1. MnIr4 (space group I4/m), (101) face, outermost layer half a layer of Mn, subsurface Ir: r2SCAN meta-GGA surface energy 2.80 J/m²
2. Ag2SnTe3 (space group Imm2): r2SCAN+rVV10 DOS at E_F with SOC 0.09 per eV per atom
3. anatase titanium(IV) oxide (space group I41/amd), Mg_Ti–Y_Ti: HSE06 hybrid DFT (remark: the host may rearrange around Mg_Ti–Y_Ti(+1); a lower state of Mg_Ti–Y_Ti(+1) may be missing; the host may rearrange around Mg_Ti(+2); the host may rearrange around Y_Ti(+1)) binding energy E_b (energy cost of separating the pair) for Fermi level at the host's own trapped hole's level 0.58 eV
4. open-framework elemental silicon (Si24): r2SCAN meta-GGA ΔH_f 0.11 eV per atom
5. aluminium monotelluride (AlTe) (space group C2/m): HSE06 hybrid DFT theoretical bandgap in the monolayer limit 2.51 eV
6. MoPt3Si4 (space group Pnma), (101) face, outermost layer Pt (out of Pt2Si), subsurface PtSi (out of Pt2Si) and Pt2Si2: r2SCAN meta-GGA E_vac − E_F 4.94 eV
7. wurtzite GaN (space group P63mc), Cd on Ga's site next to interstitial H: r2SCAN meta-GGA binding energy E_b (energy cost of separating the pair) for Cd_Ga′ + H_i• → (Cd_Ga–H_i)× 1.16 eV
8. α-germanium(II) sulfide, N_S, at the allowed chemical potentials that minimize its formation energy: r2SCAN+rVV10 with HSE06 band edges midgap formation energy 1.69 eV
9. Ba3RuO7 (space group P4/mbm), (101) surface, ending in BaO over O: r2SCAN meta-GGA direction-averaged surface stress (tensile positive) 0.6 N/m
10. C6H4CsNO3 (space group P21/c), V_N: DD-RSH-CAM transition level ε(+1/0) measured from the VBM 2.33 eV, transition level ε(+1/0) measured down from the CBM 3.24 eV, transition level ε(0/−1) measured from the VBM 3.84 eV, transition level ε(0/−1) measured down from the CBM 1.74 eV
11. MnV4Se8 (space group F-43m), (110) surface, ending in Se (out of VSe) over half a plane of Se, V (out of VSe) and MnV2Se4, from the bulk band edges: HSE06 hybrid DFT electron affinity 4.78 eV
12. Ba2MnTaO6 (space group I4/mmm), (110) face, outermost layer MnTaO4, subsurface Ba2O2, from the bulk band edges: HSE06 hybrid DFT ionization potential 6.24 eV
13. D022 NbPd3 (space group I4/mmm), (001) face, outermost layer NbPd, subsurface 2 Pd: r2SCAN meta-GGA E_vac − E_F 4.68 eV
14. La5Ir2 (space group C2/c), isolated Sn impurity: r2SCAN meta-GGA (remark: it replaces Ir) solution energy at the solubility limit 0.78 eV, solute-induced volume change 15.8 Å³ per solute atom
15. ordered Ga0.25Al0.75P (space group P-43m), O_P, at the allowed chemical potentials that minimize its formation energy: r2SCAN with HSE06 band edges ΔE_f(q = +1) with the Fermi energy at the VBM 1.05 eV, ΔE_f(q = -1) with the Fermi energy at the VBM 4.52 eV
16. Ba3Au4Ga4 (space group Immm), (010) face, outermost layer Ba3Au4Ga4, subsurface Ba3Au4Ga4: r2SCAN meta-GGA surface energy 0.73 J/m²
17. rock-salt lead monotelluride (space group Fm-3m), F_Te: r2SCAN+rVV10 with HSE06 band edges transition level ε(+1/−1) measured from the VBM 0.91 eV, transition level ε(+1/−1) measured down from the CBM 0.23 eV
18. CdZn7Se8 (space group F-43m), Se on Cd's site: r2SCAN with HSE06 band edges (remark: further charges may be stable) transition level ε(+2/+1) measured from the VBM 0.34 eV, transition level ε(+2/+1) measured down from the CBM 1.88 eV, transition level ε(+1/0) measured from the VBM 0.76 eV, transition level ε(+1/0) measured down from the CBM 1.46 eV, transition level ε(0/−2) measured from the VBM 1.84 eV, transition level ε(0/−2) measured down from the CBM 0.37 eV
19. ordered BeSn0.5Si0.5As2 (space group I-4), V_Sn: r2SCAN with HSE06 band edges (remark: further charges may be stable) ZPL (e⁻ capture at q = +1) 0.84 eV, reorganization energy for electron capture by the q = +1 defect 0.37 eV, luminescence peak if a centre of charge +1 captures an electron radiatively 0.47 eV, photoluminescence linewidth at 300 K for recombination of a conduction-band electron with the defect in charge state +1 0.34 eV
20. BaHgSe2 (space group Pmc21), Se_i, at the allowed chemical potentials that minimize its formation energy: r2SCAN+rVV10 with HSE06 band edges (remark: further charges may be stable) midgap formation energy 0.96 eV
21. C12H12BN8Tl (space group P-1), (100) face, outermost layer Tl, subsurface H, from the bulk band edges: HSE06 hybrid DFT ionization potential 5.73 eV
22. ilmenite-type TiSnO3, O_i: HSE06 hybrid DFT (remark: further charges may be stable) transition level ε(0/−2) measured from the VBM 1.10 eV, transition level ε(0/−2) measured down from the CBM 0.79 eV
23. Hf3GeO8 (space group P-43m), interstitial Ge: HSE06 hybrid DFT transition level ε(+4/+2) measured from the VBM 3.32 eV, transition level ε(+4/+2) measured down from the CBM 2.78 eV, transition level ε(+2/0) measured from the VBM 3.63 eV, transition level ε(+2/0) measured down from the CBM 2.48 eV, transition level ε(0/−1) measured from the VBM 4.15 eV, transition level ε(0/−1) measured down from the CBM 1.96 eV
24. Mn2Ga2Ge (space group C2/m), (201) face, outermost layer Ga, subsurface Mn: r2SCAN meta-GGA direction-averaged surface stress (tensile positive) 0.4 N/m
25. K3ErSi3O8(OH)2 (space group Pnma), V_K, Wyckoff 8d, x = 0.14, y = 0.02, z = 0.41: r2SCAN with HSE06 band edges (remark: further charges may be stable) ZPL (e⁻ capture at q = 0) 4.81 eV, reorganization energy for electron capture by the q = 0 defect 1.57 eV, ⟨ħω⟩ (e⁻ capture, initial q = 0) 81 meV, classical ΔE_b for nonradiative electron capture at charge 0 1.67 eV, luminescence peak if a centre of charge 0 captures an electron radiatively 3.24 eV, photoluminescence linewidth at 300 K for recombination of a conduction-band electron with the defect in charge state 0 0.87 eV
26. Zn3BeO4 (space group Pmn21), Cl on O's site, site 4b at 0.22 0.68 0.6, in the growth that favours it most: r2SCAN with HSE06 band edges ΔE_f(q = +1) with the Fermi energy at the VBM -1.44 eV, ΔE_f(q = 0) with the Fermi energy at the VBM 1.99 eV
27. gallium sesquioxide (Ga2O3) (space group C2/m), vacancy-mediated silicon diffusion on the gallium sublattice, β-phase, doubly negative: HSE06 hybrid DFT (remark: r2SCAN's barrier changed by +0.40 eV from the smaller supercell to the larger, so it may not be converged in the cell's size) E_m in the (1 0 0) plane 3.23 eV, energy at the top of the highest solute-atom jump 3.27 eV
28. RbSmMo2O8 (space group Pbcn), Sm on Rb's site: r2SCAN with HSE06 band edges (remark: further charges may be stable) unpaired electron count excluding 4f shells at charge +2 0.00, unpaired electron count excluding 4f shells at charge +1 1, unpaired electron count excluding 4f shells at charge -1 3, unpaired electron count excluding 4f shells at charge -2 4
29. K2Zr(BO3)2 (space group R-3m), V_Zr, at the allowed chemical potentials that minimize its formation energy: r2SCAN with HSE06 band edges midgap formation energy 4.29 eV
30. CaBiRuO6 (space group P-31c), (2-1-12) face, outermost layer O, subsurface half a layer of CaO2 and O, from the bulk band edges: r2SCAN meta-GGA ionization potential 6.13 eV
31. BiTa7O19 (space group P-6c2), V_Ta, defect on 2c at 1/3, 2/3, 0, in the growth limit where it forms most readily: r2SCAN with HSE06 band edges ΔE_f(q = +3) with the Fermi energy at the VBM 4.58 eV, ΔE_f(q = 0) with the Fermi energy at the VBM 7.34 eV, ΔE_f(q = -1) with the Fermi energy at the VBM 8.60 eV, ΔE_f(q = -5) with the Fermi energy at the VBM 15.09 eV
32. Fe7Al (space group I4/mmm), isolated Cu impurity: r2SCAN meta-GGA (remark: it replaces Fe; with a chemical potential of 0.0 eV for the replaced atom) enthalpy of dissolution of the solute from its elemental form 0.47 eV